Mo$_{2}$Nb$_{5}$V (space group No. 5)
functional: PET-OMat-S (machine-learned potential)
lowest Γ-point phonon frequency excluding acoustic modes (imaginary reported as negative): 147.3 1/cm

Rb2AgNbO4 (space group I-4)
functional: HSE06 hybrid DFT
highest Γ-point phonon frequency of the simulation cell: 827.1 1/cm

WAg2Cu (space group Pmmm)
functional: DFT (PBEsol)
lowest Γ-point phonon frequency excluding acoustic modes (imaginary reported as negative): 56.33 1/cm

Ba5N2S2 (space group C2/m)
functional: r²SCAN+SOC
directional harmonic mean hole mass ⟨1/m$_{h}$*⟩⁻¹: 2.307 m0